DFT-r2SCAN run on TiCrC2 in No. 194 finished: net magnetic moment μ = 0.00 Bohr magnetons per atom
DFT-r2SCAN run on Ir3Si2 in No. 187 finished: net magnetic moment μ = 0.00 Bohr magnetons per atom
r2SCAN+rVV10 run on Ba3AsP2 in No. 189 finished: net magnetic moment μ = 0.00 Bohr magnetons per atom
DFT-r2SCAN run on CaY2BeO5 in No. 33 finished: net magnetic moment μ = 0.00 Bohr magnetons per atom
rev-vdW-DF2 run on TlOH·H2O in P21/c finished: net magnetic moment μ = 0.00 Bohr magnetons per atom
DFT-r2SCAN run on Al17O21N3 in P1 finished: net magnetic moment μ = 0.00 Bohr magnetons per atom
r2SCAN+U+rVV10 run on Magnéli phase V5O9 in P-1 finished: net magnetic moment μ = 0.50 Bohr magnetons per atom
DFT-HSE06 run on MgHfO3 (magnesium hafnate) in No. 148 finished: net magnetic moment μ = 0.00 Bohr magnetons per atom